Formula, Symmetry, System, Method, Remark, Result
pyrochlore Pt2In2O7, -, -, r2SCAN+U, -, D_calc 9.74 g cm⁻³; decomposition energy (negative if stable) -113 meV per atom
Ge2TeI2, R-3m, -, rev-vdW-DF2, -, mean atomic volume 32.1 Å³/atom
LaLu(BO3)2 (10-14), R-3, -, DFT (r2SCAN), -, specific surface energy 0.82 J/m2
Bi4Cu2O4Te3, I4/mmm, -, hybrid DFT (HSE06), -, calculated band gap 0.16 eV
La17ScZn17GeSi18, Pmm2, -, DFT (LDA), -, heat of formation -0.65 eV atom⁻¹
Y4Pa3Bi7, C2/m, -, DFT (r2SCAN), -, magnetization M 0.00 Bohr magnetons per atom
Li4Sr4Sb3As, Pm, "gap: HSE06, wavelength: 589, thickness: 500", "r2SCAN with independent particles and HSE06's gap, where absorption reaches 1 per μm", 0.55 eV above the gap, absorption onset (α = 1 μm⁻¹) 1.86 eV
Ba2Nb2O5N, P4/mmm, -, DFT (r2SCAN), -, D_calc 6.66 g cm⁻³; decomposition energy (negative if stable) 0 meV per atom; energy of cohesion 6.44 eV atom⁻¹; DOS at E_F 0.20 per eV per atom
Sc2ON, P63/mmc, -, DFT (r2SCAN), -, mean atomic volume 11.3 Å³/atom
Cu2MgO4 (001), I41/amd, -, r2SCAN+U, -, ionisation energy 6.07 eV
orthorhombic lutetium orthoaluminate, -, -, TASK, -, calculated band gap 7.94 eV
Ca2Si3O8, P21/c, -, hybrid DFT (HSE06), -, calculated smallest direct gap 6.40 eV; D_calc 2.77 g cm⁻³; decomposition energy (negative if stable) 49 meV per atom
nickel titanium trioxide, R3c, "ion: O, by: vacancy, directions: 3", "HSE06 (on a learned potential's structures, which DFT didn't relax again where its forces were small, with any size correction from that potential's own relaxations, and in HSE06's lattice)", -, E_m(V_O) for 3D percolation (HSE06) 1.03 eV
Ag2CdGeS4 (101), I-4, -, r2SCAN+rVV10, -, specific surface energy 0.51 J/m2
MgCd3S4, Cmcm, -, r2SCAN+rVV10, -, heat of formation -0.96 eV atom⁻¹
MgIn10Se10S6, R3m, -, DFT (r2SCAN), -, heat of formation -0.76 eV atom⁻¹